adsorbed layer of N atoms on Si/Ti-terminated Ti<sub>5</sub>Si<sub>3</sub>(0001), 1.44 nm² cell
functional: RPBE//rev-vdW-DF2
remark: not checked against measurements; the surface itself rearranges; the program warned about an electronic state
E<sub>f</sub> per adsorbate at 6.3 nm⁻² (average, referenced to N<sub>2</sub>(g)): -1.81 eV
E<sub>f</sub> per adsorbate at 9.0 nm⁻² (average, referenced to N<sub>2</sub>(g)): -1.45 eV
E<sub>f</sub> per adsorbate at 12.5 nm⁻² (average, referenced to N<sub>2</sub>(g)): -1.21 eV

conversion of aqueous [Co(H<sub>2</sub>O)<sub>6</sub>]²⁺ to [Co(C<sub>9</sub>H<sub>6</sub>NO)(H<sub>2</sub>O)<sub>4</sub>]⁺ with uptake of one C<sub>9</sub>H<sub>6</sub>NO⁻ and loss of 2 H<sub>2</sub>O, ligand, in any protonation state: 8-hydroxyquinolinate
functional: ωB97M-V/C-PCM//B3LYP-D4 with no outer waters
remark: the same calculation in ωB97M-V/SMD missed its lab check
common logarithm of the equilibrium binding constant at 25 °C: 21.3

gaseous PbMe, name: methyllead
functional: G0W0@ωB97X-D3(BJ)//ωB97X-D3(BJ)
remark: not checked against measurements
binding energy of occupied level 1 counted down from the HOMO, degenerate levels counted once: 6.5 eV
binding energy of occupied level 2 counted down from the HOMO, degenerate levels counted once: 8.7 eV
binding energy of occupied level 3 counted down from the HOMO, degenerate levels counted once: 8.9 eV
binding energy of occupied level 4 counted down from the HOMO, degenerate levels counted once: 13.7 eV
binding energy of occupied level 5 counted down from the HOMO, degenerate levels counted once: 14.8 eV
binding energy of occupied level 6 counted down from the HOMO, degenerate levels counted once: 15.6 eV

*SiH<sub>3</sub>CH<sub>3</sub> decomposition to *CH<sub>3</sub> + *SiH<sub>3</sub> over the Ni/Si-terminated (010) facet of NiSi (lattice constants b < a < c)
functional: harmonic transition-state theory on optB88-vdW//rev-vdW-DF2
remark: the same calculation in rev-vdW-DF2 missed its lab check on barriers; a pose with a barely broken bond is lower
log10 of the reverse rate coefficient in s⁻¹ per surface site at 300 °C, for unit coverages of the reacting species: -0.7

amorphous indium gallium oxide with an atomic In:Ga ratio of 1:5, O atom (bonded to 1 In and 2 Ga; 3.02 Å from the defect) at an O vacancy holding one H (charge +1; as H on metal; the missing O was bonded to 1 In and 2 Ga; nearest metals Ga at 1.6 Å, In at 2.3 Å, Ga at 2.7 Å, Ga at 2.9 Å and Ga at 3.2 Å)
functional: r2SCAN meta-GGA
remark: not checked against measurements; a learned potential made the glass; includes a lasting rearrangement of the glass; without the cell's charged background, about 0.2 eV higher per unit of positive charge; with the core hole its sign may differ
initial-state O 1s core-level shift (CLS) from the mean O binding energy in the defect-free film: 0.14 eV
O 1s binding energy shift without final-state effects, relative to the same atom in the absence of the defect: 0.15 eV

ZnInGaO4 in R3m, Be on Ga's site, ordered model, charge -1, no free-carrier scattering, 1e20 defects/cm³
functional: PBEsol (partly with r2SCAN force constants) + T-matrix and Boltzmann transport
remark: the same calculation in r2SCAN missed its lab check on dopants that give free carriers; the defect's scattering is probably a little low; the real, disordered material conducts heat much less well
lattice thermal conductivity along the c axis at 300 K: 15.0 W/mK

amorphous ZrO2 on amorphous Al2O3, O vacancy (charge 0; 5.5 Å into the amorphous ZrO2 from the interface; nearest its centre are Zr at 2.1 Å, Zr at 2.1 Å and Zr at 2.1 Å) in a stack
functional: PBEsol on HSE06 geometries
remark: atoms' shifts narrowly missed their lab check; one small model of the interface
initial-state contribution to the defect-induced Zr 3d binding-energy shift ΔE<sub>B</sub>, averaged over 2 atoms 2.1 Å from the defect center (algebraically lower of 2 distinct shifts at that distance): -0.39 eV
defect-induced initial-state Zr 3d binding-energy shift for one atom 2.1 Å from the defect center (higher-valued of 2 site types at that distance): -0.25 eV
defect-induced initial-state ΔE<sub>B</sub>(O 1s) for one atom at a distance of 2.3 Å from the defect center: 0.12 eV
defect-induced initial-state O 1s binding-energy shift averaged over 2 atoms 2.5 Å from the defect center: -0.03 eV
defect-induced initial-state ΔE<sub>B</sub>(O 1s) for one atom at a distance of 2.6 Å from the defect center: 0.14 eV
defect-induced initial-state ΔE<sub>B</sub>(O 1s) for one atom at a distance of 2.8 Å from the defect center: -0.28 eV

bromellite (BeO), B<sub>Be</sub>–H<sub>i</sub> center, charge 0, Cs symmetry, local vibrational mode: the highest of 3, mainly a stretch of B-H
functional: HSE06 at r2SCAN's lattice
ν<sub>harm</sub>: 2996 1/cm

zircon (ZrSiO<sub>4</sub>), Al<sub>Si</sub>–V<sub>O</sub> center, charge 0, spin 1/2, about Cs symmetry, nucleus: Zr with 7 O at 2.09 to 2.23 Å, 3.07 Å from the atom with the most spin
functional: DD-PBE0 on HSE06 geometries
quadrupolar coupling constant of ⁹¹Zr: -37.3 MHz
site spin magnetisation (Voronoi-cell integration): 0.110 electrons

a-SiO<sub>2</sub> (4.1 OH/nm²), Cl atom (in Cl2Sn; bonded to Sn; one of 2 alike) of the adsorbed product of the step O-H* + O-SnCl3* → (O)2SnCl2* + HCl (earlier: SnCl4 binds at O-H and loses Cl as HCl), coverage 0.69 per nm²
functional: r2SCAN+rVV10
remark: one small patch, and a learned potential made the glass; the surface is metastable, as it has a lower form; the product may have lower forms
Cl-Sn bond distance: 2.29 Å
z coordinate relative to the highest non-hydrogen atom of the slab without adsorbate: -1.0 Å

β-Si<sub>3</sub>N<sub>4</sub>(0001) with NH<sub>2</sub> and NH coverages of 6.0 and 6.0 nm⁻², band of the Si-N stretch of NH2 bonded to Hf and Si (one mode per cell) at the reacting site after the step N-H* + Hf(NMe2)4 → N-Hf(NMe2)3* + HNMe2, 1.5 nm² cell
functional: DFT (PBEsol)
remark: the product may have lower forms
average length of the bonds undergoing the stretching vibration: 1.766 Å

Zr migration in bulk Ir
functional: RPBE
remark: the same calculation in r2SCAN missed its lab check
Q (formation + migration): 3.85 eV

silicon-rich amorphous SiN:H network in which H makes up 13% of the atoms (Si<sub>52</sub>N<sub>56</sub>H<sub>16</sub> cell), reaction Si-H + NH3 → Si-NH2 + H2 of one molecule with one Si-H bond, at one 1.48 Å bond picked as typical, with the attacked Si bonded to H at 1.48, N at 1.75, N at 1.76 and Si at 2.25 Å, and the leaving H to 1 Si
functional: transition-state theory on r2SCAN+rVV10
remark: not checked against measurements; the glass is a bond-switching model; no tunnelling or back reaction
log10(A/s⁻¹) at 900 °C (ZPE term included in A): 12.6

otherwise H-covered Si(110), band of the bend of SiH bonded to Ge and two Si (2 modes per cell) beside the reacting site before the step SiH2Cl2(g) → SiH2Cl* + Cl* (at two bonded surface atoms (bare Ge and bare Ge)), 1.3 nm² cell
functional: DFT (PBEsol)
harmonic band position averaged over modes with intensities as weights: 578 1/cm

amorphous indium gallium zinc oxide with an atomic ratio of In:Ga:Zn = 3:1:1, O atom (bonded to 2 In and 1 Ga; 3.90 Å from the defect) at an O vacancy (charge +2; the missing O was bonded to 2 In and 2 Zn; nearest metals Zn at 2.2 Å, In at 2.5 Å, Zn at 2.6 Å, In at 2.7 Å and Zn at 3.6 Å)
functional: LAK on r2SCAN geometries
remark: such values missed their lab check; a learned potential made the glass
nuclear quadrupole coupling constant C_Q of ¹⁷O: 5.64 MHz

alpha-quartz GeO<sub>2</sub>, Pd<sub>i</sub> defect, in the lowest form on its migration path
functional: HSE06 hybrid DFT
remark: a rival form or path lies close; not checked against measurements
minimum eigenvalue of the elastic dipole tensor P(q = +2), electron chemical potential at the VBM (positive for a defect that expands the host): -2.2 eV
P<sub>2</sub> (principal elastic dipole components ordered P<sub>1</sub> ≤ P<sub>2</sub> ≤ P<sub>3</sub>, positive = expansive), q = +2, E<sub>F</sub> = E<sub>VBM</sub>: 0.5 eV
highest principal component of the elastic dipole tensor, P<sub>max</sub> (charge state +2, Fermi level at the valence band maximum, positive for expansion of the host): 4.6 eV